According to transition-state theory on HSE06-D3(BJ)//r2SCAN+rVV10, H2O adsorbed on a full inhibitor layer of octylphosphonic acid (bound by OctPO3H2 + OH* → PC8H17O3* + H* + H2O; 5.0 per nm²) on amorphous HfO2 with 6.7 OH per nm² (1.19 nm² cell, gas at 10 Pa) (remark: r2SCAN+rVV10 missed its lab check on layers' densities and losses; one patch of a glass that a learned potential made) has a log10 θ_eq of the intact molecule at 250 °C, neglecting reactions of -11.1.
At the optB88-vdW//r2SCAN+rVV10 level, the reaction Mo(CO)6 → Mo(CO)5* + CO* at a full inhibitor layer of 3-hexyne (bound by hexyne → C6H9* + ½ H2; 2.8 per nm²) on bare (100) face of TiN (1.78 nm² cell) (remark: not checked against measurements; from a constrained structure, not a true saddle) shows an E_TS − E(separated reactants) of 0.66 eV and a TS energy on the inhibited surface relative to that on the uninhibited surface, each at its best site of 1.48 eV.
At the transition-state theory on optB88-vdW//r2SCAN+rVV10 level, H2 adsorbed on methylated amorphous SiO2 (a model of SiOCH), with 2.8 Si-CH3 and 1.4 OH per nm², carrying the product of O-H* + Mo(C6H6)2 → O-Mo(C6H6)(C6H6·H)* (1.45 nm² cell, gas at 10 Pa) (remark: not checked against measurements; one patch of a glass that a learned potential made; the slab may have a lower form) shows a log10 θ_eq of the intact molecule at 250 °C, neglecting reactions of -7.4.
According to transition-state theory on rev-vdW-DF2//r2SCAN+rVV10, the reaction Ru(EtCp)2 → C14H17Ru* + H* (by C-H scission, with the H going to the surface's O; Ru(EtCp)2 = bis(ethylcyclopentadienyl)ruthenium) on Mo(110), with half a layer of O in threefold hollows (2×1) (1.12 nm² cell, gas at 10 Pa) (remark: this method missed its lab check on sticking probabilities; crowded by its periodic images; the product can fall back, so it assumes a further step that takes 1 s; with estimated vibrations) has a log10 of the site-normalised net rate (s⁻¹) at 150 °C, parallel reactions not considered of -5.5, a log10 of the site-normalised net rate (s⁻¹) at 250 °C, parallel reactions not considered of -7.2, a log10 of the site-normalised net rate (s⁻¹) at 350 °C, parallel reactions not considered of -8.3 and a log10 of the site-normalised net rate (s⁻¹) at 450 °C, parallel reactions not considered of -9.1.
According to transition-state theory on r2SCAN+rVV10, the reaction [C4H9S]* + WCl5 → Cl* + [C4H9S]WCl4 at a full inhibitor layer of butanethiol (bound by BuSH → C4H9S* + ½ H2; 6.1 per nm²) on clean (110) facet of W (1.48 nm² cell, gas at 10 Pa) (remark: not checked against measurements; a higher saddle may lie on the way; an inhibitor lifts off the surface, over an unknown barrier; from a constrained structure, not a true saddle; includes a rearrangement of the surface; the adsorbed precursor is ionized, so this holds only at about one per cell; the separated products may be too high; the top may be a constrained point on the way into the layer; with estimated vibrations) has a log10 of the site-normalised net rate (s⁻¹) at 250 °C, parallel reactions not considered of -15.0, a log10 of the site-normalised net rate (s⁻¹) at 400 °C, parallel reactions not considered of -11.8 and a log10 of the site-normalised net rate (s⁻¹) at 550 °C, parallel reactions not considered of -9.7.
At the transition-state theory on r2SCAN+rVV10 level, the reaction Ni(dmap)2 → Ni(dmap)* + dmap* (Ni(dmap)2 = bis(1-dimethylamino-2-propoxo)nickel) on clean (0001) facet of Ru (1.57 nm² cell, gas at 10 Pa) (remark: this method missed its lab check on sticking probabilities; the adsorbed molecule has a nearly broken bond; the saddle may be that of another motion) shows a log10 of the first-order pre-exponential factor for reaction of the adsorbed species in s⁻¹ at 250 °C of 13.4 and a log10 of the surface reaction rate constant relative to the adsorbed state, k in s⁻¹, T = 250 °C of 10.9.
At the transition-state theory on r2SCAN+rVV10 level, the reaction O-H* + HfCl4 → O-HfCl3* + HCl at a full inhibitor layer of aniline (bound by aniline + OH* → C6H6N* + H2O; 3.3 per nm²) on hydroxylated h-La2O3(0001) with 10.0 OH nm⁻² (1.20 nm² cell, gas at 10 Pa) (remark: not checked against measurements; from a constrained structure, not a true saddle; the slab has a lower form; the surface has many forms, and lower ones may exist; with estimated vibrations) shows a log10 of the site-normalised net rate (s⁻¹) at 150 °C, parallel reactions not considered of -9.7, a log10 of the site-normalised net rate (s⁻¹) at 250 °C, parallel reactions not considered of -7.6 and a log10 of the site-normalised net rate (s⁻¹) at 350 °C, parallel reactions not considered of -6.2.
According to rev-vdW-DF2//r2SCAN+rVV10, the reaction HfCp(NMe2)3 → C11H22HfN3* + H* (by C-H scission; HfCp(NMe2)3 = (cyclopentadienyl)tris(dimethylamido)hafnium) at a full inhibitor layer of butyltrihydroxysilane (bound by Si(nBu)(OH)3 → SiC4H11O3* + ½ H2; 5.4 per nm²), less one molecule per cell, on clean (111) facet of Cu (1.48 nm² cell) (remark: not checked against measurements; a surface atom is drawn up, over an unknown barrier; from a constrained structure, not a true saddle; the inhibitors move aside, over an unknown barrier; the reference layer relaxed to a lower form) has an E_TS − E(separated reactants) of 3.21 eV, an activation energy E_a referenced to the adsorbed state of 3.71 eV and a TS energy on the inhibited surface relative to that on the uninhibited surface, each at its best site of 3.55 eV.
According to transition-state theory on rev-vdW-DF2//r2SCAN+rVV10, H2 adsorbed on amorphous Ta2O5 with 4.7 OH/nm² after O-H* + Mo(C6H6)2 → O-Mo(C6H6)(C6H6·H)* (1.27 nm² cell, gas at 10 Pa) (remark: not checked against measurements; one patch of a glass that a learned potential made; the slab has a lower form) has a log10 θ_eq of the intact molecule at 250 °C, neglecting reactions of -7.5.
According to transition-state theory on HSE06-D3(BJ)//r2SCAN+rVV10, the reaction NH2* + HexSH → C6H13S* + NH3 (HexSH = hexanethiol) on amorphous Si3N4, surface groups: 4.3 NH2/nm² + 4.3 NH/nm² (1.16 nm² cell, gas at 10 Pa) (remark: not checked against measurements; its edge-sharing tetrahedra may be unusually reactive; one patch of a glass that a learned potential made; the slab has a lower form) has an activation energy from the local Arrhenius slope for gaseous product desorption at 250 °C of 0.45 eV and a log10(k_des/s⁻¹) of the gaseous product at 250 °C of 10.5.
According to HSE06-D3(BJ)//r2SCAN+rVV10, the reaction O-H* + Ru(tmm)(CO)3 → O-Ru(CO)3(tmm·H)* (Ru(tmm)(CO)3 = tricarbonyl(trimethylenemethane)ruthenium) on GaN(0001) with a mixed 3:1 OH:H2O termination, one group on every top Ga atom (1.05 nm² cell) (remark: not checked against measurements; includes a surface proton's move; other bonds change too; the polar slab has an unscreened field; the slab has a lower form) has a ΔE_rxn (separated reactants → adsorbed products, surface annealed) of 0.08 eV.
According to transition-state theory on rev-vdW-DF2//r2SCAN+rVV10, the reaction Ru(tmm)(CO)3 → C7H5O3Ru* + H* (by C-H scission, and then H2O leaves to the gas; Ru(tmm)(CO)3 = tricarbonyl(trimethylenemethane)ruthenium) at a full inhibitor layer of ethanol (bound by EtOH + OH* → C2H5O* + H2O; 5.7 per nm²), less one molecule per cell, on wz-CoO(0001) with 5.7 bridging OH nm⁻², as a model of the native oxide on cobalt (1.40 nm² cell, gas at 10 Pa) (remark: not checked against measurements; from a constrained structure, not a true saddle; other bonds change too; the inhibitors move aside, over an unknown barrier; this method nearly closes the oxide's gap; with estimated vibrations) has a log10 of the site-normalised net rate (s⁻¹) at 150 °C, parallel reactions not considered of -23.6, a log10 of the site-normalised net rate (s⁻¹) at 250 °C, parallel reactions not considered of -18.7 and a log10 of the site-normalised net rate (s⁻¹) at 350 °C, parallel reactions not considered of -15.5.